otherwise adsorbate-free Si(001)-(2×1), reaction H* + H* → H2(g) (recombinative desorption) at the two atoms of one dimer (Ge-H and Ge-H), 2.36 nm² slab cell by RPBE//r2SCAN+rVV10 (remark: r2SCAN+rVV10 missed its lab check on barriers; a higher saddle may lie on the way; other bonds change too; the surface rearranged as it relaxed) → E_a 1.83 eV, reverse activation barrier measured from the adsorbed final state 0.99 eV
heavily germanium-doped GaN (P63mc, 6.25% of the nitrogen replaced, 2.7×10²¹ dopant atoms/cm³), without spin-orbit coupling, periodic arrangement of neutral dopant atoms, undoped bulk r2SCAN cell dimensions by HSE06 on r2SCAN geometries (remark: not checked against measurements; the valence band edge is ill-defined) → theoretical mean energy of the second-lowest majority-spin impurity band in the gap (above the valence band edge) 0.93 eV, theoretical bottom of the second-lowest majority-spin impurity band in the gap (above the valence band edge) 0.67 eV, theoretical top of the second-lowest majority-spin impurity band in the gap (above the valence band edge) 2.07 eV, filling of the second-lowest majority-spin impurity band in the gap 94 %, share on Ge of the second-lowest majority-spin impurity band in the gap 32 %, 2nd-lowest majority-spin in-gap IB weight on Ge's neighbors 26 %